## AlCd2NaTe4 (Pmn21)
DFT (r2SCAN) results
ε_elec from r2SCAN: 6.15